Computed values

Q: What does ωB97X-D3(BJ) give for gaseous SiHMe3⁺ (doublet, cation of: trimethylsilane)?
A: The largest C–Si–H bond angle is 117 deg.